Calculated properties

Within r²SCAN, an O atom (bonded to 2 Ga and 1 Zn; 3.23 Å from the defect) (the lower in shift of 2 such) at an O vacancy with one H 2.4 Å away (charge -1; as H on metal; the missing O was bonded to 1 Ga and 2 Zn; the metals nearest to the vacant site are Ga at 1.4 Å, Zn at 1.6 Å, Zn at 1.7 Å, Ga at 3.3 Å and Ga at 3.4 Å) in a-Ga-Zn-O (cation ratio Ga:Zn = 1:1) (remark: not checked against measurements; a learned potential made the glass; metals trap two of the electrons; without the cell's charged background, about 0.2 eV higher per unit of positive charge; with the core hole its sign may differ) is found to have an O 1s binding energy shift in the initial-state approximation, relative to the O mean in the pristine film of -0.01 eV and a ΔEB(O 1s, initial state) with respect to the same site in the defect-free cell of -0.14 eV. Within r²SCAN, an O atom (bonded to 2 Ga and 1 Zn; 2.67 Å from the defect) at an O vacancy holding one H (charge +1; as H on metal; the missing O was bonded to 2 Ga and 1 Zn; nearest metals Ga at 2.1 Å, Zn at 2.4 Å, Ga at 2.5 Å, Ga at 2.6 Å and Zn at 3.2 Å) in amorphous Ga-Zn oxide (Ga:Zn = 2:1) (remark: not checked against measurements; a learned potential made the glass; without the cell's charged background, about 0.2 eV higher per unit of positive charge; with the core hole its sign may differ) is found to have an O 1s binding energy shift in the initial-state approximation, relative to the O mean in the pristine film of 0.10 eV and a ΔEB(O 1s, initial state) with respect to the same site in the defect-free cell of 0.51 eV. An O atom (bonded to 3 Ga; 3.36 Å from the defect) at interstitial H (charge -1; as a hydroxyl; nearest metals Ga at 2.3 Å, Ga at 2.6 Å, Ga at 2.7 Å, Zn at 3.0 Å and Ga at 3.2 Å) in amorphous Ga-Zn oxide (Ga:Zn = 5:1) was studied in r²SCAN (remark: not checked against measurements; a learned potential made the glass; metals trap two of the electrons; includes a lasting rearrangement of the glass; without the cell's charged background, about 0.2 eV higher per unit of positive charge; with the core hole its sign may differ), where its O 1s binding energy shift in the initial-state approximation, relative to the O mean in the pristine film equals -0.40 eV and its ΔEB(O 1s, initial state) with respect to the same site in the defect-free cell equals -0.39 eV. Within r²SCAN, an O atom (bonded to 2 In and 2 Ga; 3.46 Å from the defect) at an O vacancy (charge +2; the missing O was bonded to 4 In; nearest metals In at 2.3 Å, In at 2.3 Å, In at 2.5 Å, In at 2.7 Å and Ga at 3.8 Å) in a-In-Ga-O (cation ratio In:Ga = 2:1) (remark: not checked against measurements; a learned potential made the glass; without the cell's charged background, about 0.2 eV higher per unit of positive charge; with the core hole its sign may differ) is found to have an O 1s binding energy shift in the initial-state approximation, relative to the O mean in the pristine film of 0.61 eV and a ΔEB(O 1s, initial state) with respect to the same site in the defect-free cell of 0.08 eV. Within r²SCAN, an O atom (bonded to 4 In; 3.06 Å from the defect) at an O vacancy (charge +2; the missing O was bonded to 3 In; nearest metals In at 2.3 Å, In at 2.5 Å, In at 2.8 Å, In at 3.2 Å and In at 3.2 Å) in amorphous In-Zn oxide (In:Zn = 5:1) (remark: not checked against measurements; a learned potential made the glass; without the cell's charged background, about 0.2 eV higher per unit of positive charge; with the core hole its sign may differ) is found to have an O 1s binding energy shift in the initial-state approximation, relative to the O mean in the pristine film of 0.78 eV and a ΔEB(O 1s, initial state) with respect to the same site in the defect-free cell of 0.31 eV. Within r²SCAN, an O atom (bonded to 3 Ga; 3.06 Å from the defect) (the lower in shift of 2 such) at an O vacancy with one H 3.0 Å away (charge -1; as H on metal; the missing O was bonded to 3 Ga; the metals nearest to the vacant site are Ga at 1.5 Å, Ga at 1.8 Å, Ga at 2.3 Å, Ga at 3.2 Å and Ga at 3.5 Å) in Ga₂O₃ (amorphous) (remark: not checked against measurements; a learned potential made the glass; metals trap two of the electrons; without the cell's charged background, about 0.2 eV higher per unit of positive charge; with the core hole its sign may differ) is found to have an O 1s binding energy shift in the initial-state approximation, relative to the O mean in the pristine film of -0.46 eV and a ΔEB(O 1s, initial state) with respect to the same site in the defect-free cell of 0.27 eV. Within r²SCAN, an O atom (bonded to 1 In, 1 Ga and 2 Zn; 3.80 Å from the defect) at interstitial H (charge -1; as a hydroxyl; nearest metals Zn at 2.3 Å, In at 2.4 Å, In at 2.5 Å, In at 3.0 Å and In at 3.2 Å) in amorphous mixed oxide of indium, gallium and zinc in the atomic proportions 3:1:1 (remark: not checked against measurements; a learned potential made the glass; it may ionize in a larger cell; metals trap two of the electrons, and in HSE06 such forms are almost never as stable as charge +1; without the cell's charged background, about 0.2 eV higher per unit of positive charge; with the core hole its sign may differ) is found to have an O 1s binding energy shift in the initial-state approximation, relative to the O mean in the pristine film of 0.15 eV and a ΔEB(O 1s, initial state) with respect to the same site in the defect-free cell of 0.31 eV. An O atom (bonded to 1 In, 1 Ga and 1 Zn; 3.88 Å from the defect) at interstitial H (charge +1; as a hydroxyl; nearest metals Ga at 2.4 Å, Ga at 2.6 Å, Ga at 2.8 Å, In at 3.1 Å and Zn at 3.1 Å) in amorphous mixed oxide of indium, gallium and zinc in the atomic proportions 2:1:1 was studied in r²SCAN (remark: not checked against measurements; a learned potential made the glass; without the cell's charged background, about 0.2 eV higher per unit of positive charge; with the core hole its sign may differ), where its O 1s binding energy shift in the initial-state approximation, relative to the O mean in the pristine film equals 0.34 eV and its ΔEB(O 1s, initial state) with respect to the same site in the defect-free cell equals -0.04 eV. Within r²SCAN, an O atom (bonded to 3 In and 1 Zn; 3.06 Å from the defect) at an O vacancy holding one H (charge +1; as H on metal; the missing O was bonded to 2 In and 2 Zn; nearest metals Zn at 1.9 Å, In at 2.1 Å, Zn at 2.6 Å, In at 3.0 Å and In at 3.6 Å) in a-In-Zn-O (cation ratio In:Zn = 1:1) (remark: not checked against measurements; a learned potential made the glass; without the cell's charged background, about 0.2 eV higher per unit of positive charge; with the core hole its sign may differ) is found to have an O 1s binding energy shift in the initial-state approximation, relative to the O mean in the pristine film of 0.09 eV and a ΔEB(O 1s, initial state) with respect to the same site in the defect-free cell of 0.01 eV. Within r²SCAN, an O atom (bonded to 3 In; 2.93 Å from the defect) at an O vacancy with one H 2.1 Å away (charge -1; as H on metal; the missing O was bonded to 3 In; the metals nearest to the vacant site are In at 1.6 Å, In at 1.8 Å, In at 2.1 Å, In at 3.6 Å and In at 3.8 Å) in In₂O₃ (amorphous) (remark: not checked against measurements; a learned potential made the glass; it may ionize in a larger cell; metals trap two of the electrons, and in HSE06 such forms are almost never as stable as charge +1; without the cell's charged background, about 0.2 eV higher per unit of positive charge; with the core hole its sign may differ) is found to have an O 1s binding energy shift in the initial-state approximation, relative to the O mean in the pristine film of -0.60 eV and a ΔEB(O 1s, initial state) with respect to the same site in the defect-free cell of 0.00 eV. An O atom (bonded to 1 In and 2 Zn; 3.34 Å from the defect) at an O vacancy with one H 3.8 Å away (charge -1; as H on metal; the missing O was bonded to 1 Ga and 2 Zn; the metals nearest to the vacant site are In at 1.6 Å, In at 1.8 Å, Zn at 1.9 Å, Zn at 3.5 Å and In at 3.6 Å) in amorphous mixed oxide of indium, gallium and zinc in the atomic proportions 5:1:3 was studied in r²SCAN (remark: not checked against measurements; a learned potential made the glass; it may ionize in a larger cell; metals trap two of the electrons, and in HSE06 such forms are almost never as stable as charge +1; without the cell's charged background, about 0.2 eV higher per unit of positive charge; with the core hole its sign may differ), where its O 1s binding energy shift in the initial-state approximation, relative to the O mean in the pristine film equals -0.66 eV and its ΔEB(O 1s, initial state) with respect to the same site in the defect-free cell equals -0.08 eV. An O atom (bonded to 3 Ga; 3.63 Å from the defect) at an O vacancy holding one H (charge -1; as H on metal; the missing O was bonded to 1 In, 1 Ga and 2 Zn; nearest metals Zn at 1.6 Å, Zn at 1.8 Å, Ga at 2.2 Å, In at 2.3 Å and Zn at 2.6 Å) in amorphous mixed oxide of indium, gallium and zinc in the atomic proportions 1:3:6 was studied in r²SCAN (remark: not checked against measurements; a learned potential made the glass; it may ionize in a larger cell; metals trap two of the electrons, and in HSE06 such forms are almost never as stable as charge +1; without the cell's charged background, about 0.2 eV higher per unit of positive charge; with the core hole its sign may differ), where its O 1s binding energy shift in the initial-state approximation, relative to the O mean in the pristine film equals -0.07 eV and its ΔEB(O 1s, initial state) with respect to the same site in the defect-free cell equals -0.31 eV. Within r²SCAN, an O atom (bonded to 4 Zn; 2.73 Å from the defect) at an O vacancy holding two H (charge 0; as two H on metals; the missing O was bonded to 4 Zn; nearest metals Zn at 1.9 Å, Zn at 1.9 Å, Zn at 2.3 Å, Zn at 2.4 Å and Zn at 3.1 Å) in a-In-Zn-O (cation ratio In:Zn = 1:5) (remark: not checked against measurements; a learned potential made the glass; with the core hole its sign may differ) is found to have an O 1s binding energy shift in the initial-state approximation, relative to the O mean in the pristine film of -0.09 eV and a ΔEB(O 1s, initial state) with respect to the same site in the defect-free cell of 0.10 eV. An O atom (bonded to 2 Ga and 1 Zn; to 1 In, 2 Ga and 1 Zn without the defect; 2.36 Å from the defect) at an O vacancy (charge +2; the missing O was bonded to 2 Ga and 1 Zn; nearest metals Ga at 1.9 Å, Zn at 2.3 Å, Ga at 2.6 Å, Zn at 3.2 Å and Zn at 3.2 Å) in amorphous mixed oxide of indium, gallium and zinc in the atomic proportions 1:2:1 was studied in r²SCAN (remark: not checked against measurements; a learned potential made the glass; without the cell's charged background, about 0.2 eV higher per unit of positive charge; with the core hole its sign may differ), where its O 1s binding energy shift in the initial-state approximation, relative to the O mean in the pristine film equals 0.36 eV and its ΔEB(O 1s, initial state) with respect to the same site in the defect-free cell equals 0.22 eV. Within r²SCAN, an O atom (bonded to 3 In and 1 Ga; 2.69 Å from the defect) at an O vacancy with one H 2.1 Å away (charge -1; as H on metal; the missing O was bonded to 3 In; the metals nearest to the vacant site are In at 1.8 Å, In at 2.1 Å, In at 2.5 Å, In at 3.7 Å and In at 3.7 Å) in amorphous In-Ga-Zn oxide (In:Ga:Zn = 3:1:2) (remark: not checked against measurements; a learned potential made the glass; the structure isn't a minimum in HSE06; it may ionize in a larger cell; metals trap two of the electrons, and in HSE06 such forms are almost never as stable as charge +1; without the cell's charged background, about 0.2 eV higher per unit of positive charge; with the core hole its sign may differ) is found to have an O 1s binding energy shift in the initial-state approximation, relative to the O mean in the pristine film of -0.36 eV and a ΔEB(O 1s, initial state) with respect to the same site in the defect-free cell of -0.16 eV. Within r²SCAN, an O atom (bonded to 2 In and 2 Ga; 3.18 Å from the defect) at an O vacancy (charge 0; the missing O was bonded to 2 In and 2 Ga; nearest metals In at 1.9 Å, Ga at 1.9 Å, Ga at 2.4 Å, In at 2.4 Å and In at 3.6 Å) in amorphous mixed oxide of indium, gallium and zinc in the atomic proportions 2:3:1 (remark: not checked against measurements; a learned potential made the glass; with the core hole its sign may differ) is found to have an O 1s binding energy shift in the initial-state approximation, relative to the O mean in the pristine film of 0.19 eV and a ΔEB(O 1s, initial state) with respect to the same site in the defect-free cell of -0.12 eV. An O atom (bonded to 1 In, 2 Ga and 1 Zn; 3.34 Å from the defect) at two interstitial H from a split H2 (charge 0; as one H on metal and a hydroxyl; the metals nearest to either H are Zn at 1.7 Å, Zn at 1.8 Å, Zn at 2.2 Å, In at 2.6 Å and In at 2.8 Å) in amorphous In-Ga-Zn oxide (In:Ga:Zn = 2:1:3) was studied in r²SCAN (remark: not checked against measurements; a learned potential made the glass; with the core hole its sign may differ), where its O 1s binding energy shift in the initial-state approximation, relative to the O mean in the pristine film equals 0.49 eV and its ΔEB(O 1s, initial state) with respect to the same site in the defect-free cell equals 0.05 eV. An O atom (neighbours In at 2.07 Å (which has 5 O), In at 2.12 Å (6 O), In at 2.13 Å (6 O); 2.69 Å from the defect) at interstitial H (charge -1; as H on metal; nearest metals In at 1.8 Å, Ga at 2.3 Å, In at 2.9 Å, In at 2.9 Å and In at 3.7 Å) in amorphous mixed oxide of indium, gallium and zinc in the atomic proportions 10:1:1 was studied in r²SCAN (remark: not checked against measurements; a learned potential made the glass; usually not the lowest form at this charge; without the cell's charged background, about 0.2 eV higher per unit of positive charge; with the core hole its sign may differ), where its O 1s binding energy shift in the initial-state approximation, relative to the O mean in the pristine film equals -0.38 eV and its ΔEB(O 1s, initial state) with respect to the same site in the defect-free cell equals -0.65 eV. An O atom (of a hydroxyl; neighbours In at 2.29 Å (which has 6 O), In at 2.40 Å (6 O), In at 2.44 Å (6 O); H at 0.981 Å; 0.98 Å from the defect) at interstitial H (charge +1; as a hydroxyl; nearest metals In at 2.5 Å, In at 2.7 Å, In at 2.9 Å, In at 3.2 Å and In at 3.3 Å) in a-In-Ga-O (cation ratio In:Ga = 3:1) was studied in r²SCAN (remark: not checked against measurements; a learned potential made the glass; without the cell's charged background, about 0.2 eV higher per unit of positive charge; with the core hole its sign may differ), where its O 1s binding energy shift in the initial-state approximation, relative to the O mean in the pristine film equals 0.78 eV and its ΔEB(O 1s, initial state) with respect to the same site in the defect-free cell equals 0.85 eV. Within r²SCAN, an O atom (bonded to 1 In and 2 Ga; 3.03 Å from the defect) at an O vacancy holding one H (charge -1; as H on metal; the missing O was bonded to 2 In, 1 Ga and 1 Zn; nearest metals Zn at 1.8 Å, Ga at 2.0 Å, In at 2.2 Å, In at 2.6 Å and In at 3.3 Å) in amorphous mixed oxide of indium, gallium and zinc in the atomic proportions 3:2:1 (remark: not checked against measurements; a learned potential made the glass; it may ionize in a larger cell; metals trap two of the electrons, and in HSE06 such forms are almost never as stable as charge +1; includes a lasting rearrangement of the glass; without the cell's charged background, about 0.2 eV higher per unit of positive charge; with the core hole its sign may differ) is found to have an O 1s binding energy shift in the initial-state approximation, relative to the O mean in the pristine film of 0.08 eV and a ΔEB(O 1s, initial state) with respect to the same site in the defect-free cell of 0.00 eV. An O atom (bonded to 4 In; 2.66 Å from the defect) at an O vacancy holding two H (charge +2; as one H on metal and a hydroxyl; the missing O was bonded to 4 In; nearest metals In at 1.9 Å, In at 2.0 Å, In at 2.4 Å, In at 2.6 Å and In at 3.3 Å) in a-In-Zn-O (cation ratio In:Zn = 2:1) was studied in r²SCAN (remark: not checked against measurements; a learned potential made the glass; includes a lasting rearrangement of the glass; without the cell's charged background, about 0.2 eV higher per unit of positive charge; with the core hole its sign may differ), where its O 1s binding energy shift in the initial-state approximation, relative to the O mean in the pristine film equals 0.39 eV and its ΔEB(O 1s, initial state) with respect to the same site in the defect-free cell equals 0.14 eV. Within r²SCAN, an O atom (bonded to 3 Ga; 3.13 Å from the defect) at interstitial H (charge -1; as a hydroxyl; nearest metals Zn at 2.7 Å, In at 2.7 Å, In at 3.1 Å, Zn at 3.2 Å and Ga at 3.3 Å) in amorphous mixed oxide of indium, gallium and zinc in the atomic proportions 1:4:1 (remark: not checked against measurements; a learned potential made the glass; metals trap two of the electrons, and in HSE06 such forms are almost never as stable as charge +1; without the cell's charged background, about 0.2 eV higher per unit of positive charge; with the core hole its sign may differ) is found to have an O 1s binding energy shift in the initial-state approximation, relative to the O mean in the pristine film of 0.60 eV and a ΔEB(O 1s, initial state) with respect to the same site in the defect-free cell of 0.02 eV. An O vacancy holding two H (charge +2) in amorphous mixed oxide of indium, gallium and zinc in the atomic proportions 5:1:6 was studied in r²SCAN (remark: not checked against measurements; a learned potential made the glass; without the cell's charged background, about 0.2 eV higher per unit of positive charge; with the core hole its sign may differ; some sites include a lasting rearrangement of the glass), where its mean of 7 per-site averages of the initial-state O 1s XPS binding energy shift for non-hydroxyl oxygen within 4 Å of the defect, with respect to the same atoms in its absence equals 0.08 eV, its initial-state ΔEB(O 1s) (mean for non-hydroxyl O within 4 Å of the defect, referenced to the same atoms in the defect-free cell, lowest of 7 sites) equals -0.06 eV and its maximum over 7 defect sites of the mean initial-state O 1s core-level binding-energy shift of non-hydroxyl O atoms within 4 Å of the defect, relative to the same atoms without the defect equals 0.21 eV. Within r²SCAN, an O atom (bonded to 2 In and 1 Zn; 2.90 Å from the defect) at an O vacancy holding one H (charge +1; as H on metal; the missing O was bonded to 4 Zn; nearest metals Zn at 1.9 Å, Zn at 2.0 Å, Zn at 2.1 Å, Zn at 2.7 Å and Zn at 3.4 Å) in amorphous In-Zn oxide (In:Zn = 1:3) (remark: not checked against measurements; a learned potential made the glass; without the cell's charged background, about 0.2 eV higher per unit of positive charge; with the core hole its sign may differ) is found to have an O 1s binding energy shift in the initial-state approximation, relative to the O mean in the pristine film of -0.17 eV and a ΔEB(O 1s, initial state) with respect to the same site in the defect-free cell of 0.05 eV. An O atom (bonded to 2 Ga; 2.62 Å from the defect) at an O vacancy holding two H (charge 0; as two H on metals; the missing O was bonded to 3 Ga; nearest metals Ga at 1.9 Å, Ga at 2.3 Å, Ga at 2.4 Å, Ga at 2.9 Å and Ga at 3.0 Å) in a-In-Ga-O (cation ratio In:Ga = 1:2) was studied in r²SCAN (remark: not checked against measurements; a learned potential made the glass; with the core hole its sign may differ), where its O 1s binding energy shift in the initial-state approximation, relative to the O mean in the pristine film equals -1.07 eV and its ΔEB(O 1s, initial state) with respect to the same site in the defect-free cell equals -0.25 eV. Within r²SCAN, an O atom (bonded to 1 In and 2 Ga; 3.40 Å from the defect) at interstitial H (charge -1; as a hydroxyl; nearest metals Ga at 2.3 Å, Ga at 2.5 Å, Ga at 2.6 Å, Ga at 2.7 Å and Ga at 2.9 Å) in amorphous In-Ga oxide (In:Ga = 1:5) (remark: not checked against measurements; a learned potential made the glass; metals trap two of the electrons, and in HSE06 such forms are almost never as stable as charge +1; includes a lasting rearrangement of the glass; without the cell's charged background, about 0.2 eV higher per unit of positive charge; with the core hole its sign may differ) is found to have an O 1s binding energy shift in the initial-state approximation, relative to the O mean in the pristine film of -0.07 eV and a ΔEB(O 1s, initial state) with respect to the same site in the defect-free cell of 0.01 eV. An O atom (bonded to 3 In and 1 Zn; 3.96 Å from the defect) at interstitial H (charge +1; as a hydroxyl; nearest metals Ga at 2.6 Å, In at 2.7 Å, In at 2.7 Å, Ga at 3.0 Å and Zn at 3.4 Å) in InGaZnO₄ (amorphous) was studied in r²SCAN (remark: not checked against measurements; a learned potential made the glass; includes a lasting rearrangement of the glass; without the cell's charged background, about 0.2 eV higher per unit of positive charge; with the core hole its sign may differ), where its O 1s binding energy shift in the initial-state approximation, relative to the O mean in the pristine film equals -0.15 eV and its ΔEB(O 1s, initial state) with respect to the same site in the defect-free cell equals -0.03 eV. An O atom (bonded to 3 In and 1 Ga; 3.34 Å from the defect) at an O vacancy holding two H (charge +2; as one H on metal and a hydroxyl; the missing O was bonded to 3 In and 1 Zn; nearest metals In at 2.1 Å, In at 2.3 Å, Zn at 2.3 Å, In at 2.6 Å and Ga at 3.3 Å) in amorphous In-Ga-Zn oxide (In:Ga:Zn = 4:1:1) was studied in r²SCAN (remark: not checked against measurements; a learned potential made the glass; without the cell's charged background, about 0.2 eV higher per unit of positive charge; with the core hole its sign may differ), where its O 1s binding energy shift in the initial-state approximation, relative to the O mean in the pristine film equals -0.17 eV and its ΔEB(O 1s, initial state) with respect to the same site in the defect-free cell equals 0.17 eV. Within r²SCAN, an O atom (bonded to 2 Ga and 1 Zn; 2.82 Å from the defect) at interstitial H (charge -1; as H on metal; nearest metals Ga at 1.7 Å, Zn at 1.7 Å, Ga at 2.6 Å, Zn at 2.9 Å and Zn at 3.3 Å) in amorphous Ga-Zn oxide (Ga:Zn = 1:2) (remark: not checked against measurements; a learned potential made the glass; usually not the lowest form at this charge; without the cell's charged background, about 0.2 eV higher per unit of positive charge; with the core hole its sign may differ) is found to have an O 1s binding energy shift in the initial-state approximation, relative to the O mean in the pristine film of -0.07 eV and a ΔEB(O 1s, initial state) with respect to the same site in the defect-free cell of 0.07 eV. Within r²SCAN, an O atom (bonded to 2 In and 2 Zn; 2.44 Å from the defect) at an O vacancy (charge +2; the missing O was bonded to 1 In and 3 Zn; nearest metals Zn at 2.3 Å, In at 2.4 Å, Zn at 2.8 Å, Zn at 2.9 Å and Zn at 3.0 Å) in a-In-Zn-O (cation ratio In:Zn = 1:2) (remark: not checked against measurements; a learned potential made the glass; without the cell's charged background, about 0.2 eV higher per unit of positive charge; with the core hole its sign may differ) is found to have an O 1s binding energy shift in the initial-state approximation, relative to the O mean in the pristine film of 0.48 eV and a ΔEB(O 1s, initial state) with respect to the same site in the defect-free cell of 0.45 eV. Within r²SCAN, an O atom (bonded to 2 In and 2 Ga; 2.88 Å from the defect) at interstitial H (charge -1; as H on metal; nearest metals Ga at 1.6 Å, In at 2.0 Å, Ga at 2.7 Å, In at 2.7 Å and Ga at 3.3 Å) in a-In-Ga-O (cation ratio In:Ga = 1:1) (remark: not checked against measurements; a learned potential made the glass; usually not the lowest form at this charge; without the cell's charged background, about 0.2 eV higher per unit of positive charge; with the core hole its sign may differ) is found to have an O 1s binding energy shift in the initial-state approximation, relative to the O mean in the pristine film of 0.64 eV and a ΔEB(O 1s, initial state) with respect to the same site in the defect-free cell of -0.02 eV. An O atom (neighbours Ga at 1.87 Å (which has 4 O), Ga at 1.91 Å (5 O), Zn at 2.02 Å (4 O)) in amorphous mixed oxide of indium, gallium and zinc in the atomic proportions 1:1:4 (non-defective cell, melt-quench realization 6) was studied in r²SCAN (remark: not checked against measurements; a learned potential made the glass), where its O 1s binding energy shift in the initial-state approximation, relative to the O mean in the pristine film equals 0.38 eV.